Computed values

Within RPBE-D3//r2SCAN+rVV10, atomic H adsorbed on graphite(0001) (coverage 0.77 per nm²) (remark: not checked against measurements) is found to have an energy of adsorption, negative when adsorption is favorable of -0.80 eV and an E_ads (vs. ½ H2) of 1.49 eV. Within r2SCAN+rVV10//rev-vdW-DF2, Ni(tmeda)Cl2 adsorbed on Ni(111) (tmeda: tetramethylethylenediamine) (remark: the same calculation in rev-vdW-DF2 missed its lab check; may be bound too weakly, as this method favours another spin; some starts fell apart, so it may be short-lived) is found to have an Ead (negative = bound) of -2.38 eV and a formation energy relative to Ni(s), CH4(g), NH3(g), HCl(g) and H2(g) of 2.69 eV. Within RPBE-D3//r2SCAN+rVV10, CF2 adsorbed on fluorinated monoclinic ZrO2(-111), with 18.0 F per nm² (coverage 0.75 per nm², intact) (remark: not checked against measurements; the surface is metastable, as it has a lower form) is found to have an energy of adsorption, negative when adsorption is favorable of -0.48 eV. TiCl4 adsorbed on fluorinated α-Al2O3(0001), with 5.1 terminal F and 5.1 bridging F per nm² (coverage 0.73 per nm², intact) was studied in ωB97M-V//r2SCAN+rVV10 (remark: not checked against measurements), where its energy of adsorption, negative when adsorption is favorable equals -0.84 eV.